Q: What does DFT-PBEsol give for AmCl3 in P6_3/m?
A: The c44 is 29.57 GPa, the largest atomic spin magnetic moment is 5.794 μ_B, the Poisson's ratio (Voigt–Reuss–Hill average) is 0.270, the polycrystalline longitudinal elastic wave velocity v_l is 3.312 km s⁻¹, the transverse sound velocity v_t of the polycrystalline aggregate is 1.859 km s⁻¹ and the Θ_D (elastic) is 213.5 K.

Task: estimate the MACE-MPA-0 (machine-learned potential) result for BaAu5Zn in I-4m2.
Answer: c44 19.33 GPa and Poisson's ratio (Voigt–Reuss–Hill average) 0.417

Q: What does MACE-MPA-0 (machine-learned potential) give for FeRh4ZnSn2 in P4/mmm (remark: not the ground state)?
A: The c44 is 84.79 GPa, the Poisson's ratio (Voigt–Reuss–Hill average) is 0.398, the polycrystalline longitudinal elastic wave velocity v_l is 4.598 km s⁻¹, the transverse sound velocity v_t of the polycrystalline aggregate is 1.891 km s⁻¹ and the Θ_D (elastic) is 256.3 K.

Task: estimate the MACE-MPA-0 (machine-learned potential) result for Ta5Mn4Co in P4/mmm.
Answer: c44 87.86 GPa, Poisson's ratio (Voigt–Reuss–Hill average) 0.320, polycrystalline longitudinal elastic wave velocity v_l 5.157 km s⁻¹, transverse sound velocity v_t of the polycrystalline aggregate 2.654 km s⁻¹ and Θ_D (elastic) 364.7 K

Q: What does DFT-PBEsol give for ZrV5Cr2 in I4/mmm?
A: The c44 is 3.02 GPa.

Task: estimate the PET-OMat-S (machine-learned potential) result for V5Ru4Ir in P4/mmm.
Answer: c44 87.27 GPa, Poisson's ratio (Voigt–Reuss–Hill average) 0.348, polycrystalline longitudinal elastic wave velocity v_l 5.746 km s⁻¹, transverse sound velocity v_t of the polycrystalline aggregate 2.775 km s⁻¹ and Θ_D (elastic) 387.7 K

Task: estimate the MACE-MPA-0 (machine-learned potential) result for Sc3ZrNi2 in P4/mmm.
Answer: c44 43.47 GPa, Poisson's ratio (Voigt–Reuss–Hill average) 0.295, polycrystalline longitudinal elastic wave velocity v_l 5.045 km s⁻¹, transverse sound velocity v_t of the polycrystalline aggregate 2.722 km s⁻¹ and Θ_D (elastic) 343.8 K

Q: What does DFT-r2SCAN give for CsIBr2 in P6_3/mmc?
A: The c44 is -0.55 GPa.

Q: What does PET-OMat-S (machine-learned potential) give for Fe6AlGe in P4/mmm?
A: The c44 is 109.6 GPa and the Poisson's ratio (Voigt–Reuss–Hill average) is 0.312.

Q: What does MACE-MPA-0 (machine-learned potential) give for Ce2CoNiN in P4/mmm?
A: The c44 is 11.63 GPa and the Poisson's ratio (Voigt–Reuss–Hill average) is 0.396.

Q: What does MACE-MPA-0 (machine-learned potential) give for Sn2BO3Br in P321?
A: The c44 is 10.76 GPa, the Poisson's ratio (Voigt–Reuss–Hill average) is 0.308, the polycrystalline longitudinal elastic wave velocity v_l is 3.228 km s⁻¹, the transverse sound velocity v_t of the polycrystalline aggregate is 1.700 km s⁻¹ and the Θ_D (elastic) is 210.0 K.

Task: estimate the DFT-PBEsol result for LiLuPdGe in F-43m.
Answer: c44 68.10 GPa, Poisson's ratio (Voigt–Reuss–Hill average) 0.308, polycrystalline longitudinal elastic wave velocity v_l 4.195 km s⁻¹, transverse sound velocity v_t of the polycrystalline aggregate 2.208 km s⁻¹ and Θ_D (elastic) 291.0 K

Q: What does DFT-r2SCAN give for Nb3MoRu2 in P4/mmm?
A: The c44 is 77.24 GPa, the Poisson's ratio (Voigt–Reuss–Hill average) is 0.349, the polycrystalline longitudinal elastic wave velocity v_l is 5.930 km s⁻¹, the transverse sound velocity v_t of the polycrystalline aggregate is 2.854 km s⁻¹ and the Θ_D (elastic) is 378.3 K.

Q: What does SevenNet-0 (machine-learned potential) give for NbNiAs in P-62m?
A: The c44 is 52.63 GPa, the Poisson's ratio (Voigt–Reuss–Hill average) is 0.390, the polycrystalline longitudinal elastic wave velocity v_l is 5.431 km s⁻¹, the transverse sound velocity v_t of the polycrystalline aggregate is 2.305 km s⁻¹ and the Θ_D (elastic) is 318.8 K.

Q: What does DFT-r2SCAN give for LuMn6Se8 in Fm-3m (remark: not the ground state)?
A: The c44 is 7.02 GPa, the largest atomic spin magnetic moment is 4.471 μ_B, the Poisson's ratio (Voigt–Reuss–Hill average) is 0.406, the polycrystalline longitudinal elastic wave velocity v_l is 3.747 km s⁻¹, the transverse sound velocity v_t of the polycrystalline aggregate is 1.494 km s⁻¹ and the Θ_D (elastic) is 160.7 K.

Task: estimate the PET-OMat-S (machine-learned potential) result for V2Al in I4/mmm.
Answer: c44 91.59 GPa, Poisson's ratio (Voigt–Reuss–Hill average) 0.292, polycrystalline longitudinal elastic wave velocity v_l 7.015 km s⁻¹, transverse sound velocity v_t of the polycrystalline aggregate 3.800 km s⁻¹ and Θ_D (elastic) 520.2 K